DFT results

Au$_3$Cu$_3$Sn$_2$ (Pm, No. 6)
functional: TPSS
D(E$_F$): 0.286 states/eV per atom

Zr$_3$N (R$\bar{3}$c, No. 167), -0.75% isotropic strain within the (0001) plane
functional: PBEsol
D(E$_F$): 0.832 states/eV per atom
E$_{strain}$: 1.638 meV atom⁻¹
average in-plane stress (tensile positive): -1.896 GPa

CaGa$_2$ (I4$_1$/amd, No. 141)
functional: r²SCAN
D(E$_F$): 0.469 states/eV per atom

TiSnSe$_4$ (P$\bar{3}$m1, No. 164)
functional: PBE+D3(BJ)
D(E$_F$): 0.189 states/eV per atom

Ti$_2$CN (P4/mmm, No. 123), +2% uniaxial strain parallel to [100]
functional: PBEsol
D(E$_F$): 0.312 states/eV per atom
⟨v$_F$⟩: 6.046 10⁵ m/s
E$_{strain}$: 5.648 meV atom⁻¹
σ$_{uniaxial}$ (tensile > 0): 9.434 GPa

InAlSn$_4$As$_2$ (P$\bar{6}$m2, No. 187)
functional: vdW-DF2
remark: doubtful
D(E$_F$): 0.520 states/eV per atom

L11 NiCu
functional: WC
D(E$_F$): 0.779 states/eV per atom
⟨v$_F$⟩: 3.878 10⁵ m/s

SnSeTe (P3m1, No. 156), pressurized to 2 GPa
functional: LAK
D(E$_F$): 0.435 states/eV per atom
⟨v$_F$⟩: 6.491 10⁵ m/s

Pb$_2$HgH$_6$ (I4/mmm, No. 139)
functional: rev-vdW-DF2
D(E$_F$): 0.152 states/eV per atom

vanadium nitride (VN) (P4/nmm, No. 129), pressurized to 4 GPa
functional: LDA (VWN)
D(E$_F$): 0.771 states/eV per atom
⟨v$_F$⟩: 4.538 10⁵ m/s

Ca$_2$ZrVO$_6$ (P4/mmm, No. 123)
functional: PBEsol
remark: doubtful
D(E$_F$): 0.300 states/eV per atom
largest local spin magnetic moment μ$_{spin}$: 0.494 Bohr magnetons

rock-salt indium nitride, shear strain of +2.25% between the [110] and [001] directions
functional: PW91
D(E$_F$): 0.012 states/eV per atom
E$_{strain}$: 2.389 meV atom⁻¹
σ$_{shear}$: 2.620 GPa

Cu$_2$CdSnO$_4$ (P$\bar{3}$m1, No. 164)
functional: PBEsol
D(E$_F$): 0.362 states/eV per atom
spin polarization P close to the Fermi level: -52.05 %
largest local spin magnetic moment μ$_{spin}$: 0.171 Bohr magnetons

L10 NiFe, pressurized to 10 GPa
functional: PBE
D(E$_F$): 0.577 states/eV per atom
⟨v$_F$⟩: 4.846 10⁵ m/s
spin polarization P close to the Fermi level: -19.13 %
largest local spin magnetic moment μ$_{spin}$: 2.462 Bohr magnetons
experimental value: Fe0.5Ni0.5 (alloy, Fm-3m) at ambient pressure: ordered moment = 2.6 μB (for Fe, neutron diffraction and magnetometry)

MnFeBr4, sheet, on the lattice of MnFeCl4
functional: PBE
D(E$_F$): 0.859 states/eV per atom
spin polarization P close to the Fermi level: -100 %
largest local spin magnetic moment μ$_{spin}$: 4.463 Bohr magnetons

ZrTiN$_2$ (P4/mmm, No. 123)
functional: PBEsol
D(E$_F$): 0.404 states/eV per atom
⟨v$_F$⟩: 7.537 10⁵ m/s
Voigt–Reuss–Hill shear modulus: 172.5 GPa
VRH-averaged elastic modulus E: 428.6 GPa
second-order elastic constant C$_{11}$: 497.0 GPa
second-order elastic constant C$_{12}$: 203.3 GPa